DFT results

With CCSD(T)//ωB97X-D3(BJ), we obtain for AlI₃ → AlI₂ + I (gas phase) (remark: not checked against measurements) an energy required to break the bond at T = 0 K of 3.31 eV.

Calculations on the gas-phase fragmentation of Mo(C₆H₆) into atomic molybdenum and C₆H₆ with r2SCAN-D4//ωB97X-D3(BJ) (remark: not checked against measurements) yield an energy required to break the bond at T = 0 K of 0.69 eV.

With r2SCAN-D4//ωB97X-D3(BJ), we obtain for the gas-phase dissociation GeCl3(NMe2) → GeCl2(NMe2) + Cl (remark: not checked against measurements) an energy required to break the bond at T = 0 K of 3.61 eV.

With B2GP-PLYP-D3(BJ)//ωB97X-D3(BJ), we obtain for the gas-phase dissociation InMe2(SiMe3) → InMe(SiMe3) + CH3 (remark: not checked against measurements) an energy required to break the bond at T = 0 K of 2.58 eV.